Simulation summary

- CaMgSi (Pnma): LAK density 2.27 g/cm³, energy above competing phases -77 meV/atom
- LiBF4 (lithium tetrafluoroborate) (Cmcm): r2SCAN density 2.59 g/cm³, energy above competing phases -80 meV/atom, cohesive energy 5.06 eV/atom; vs observed: LiBF4 (orthorhombic): density 1.967 g/cm³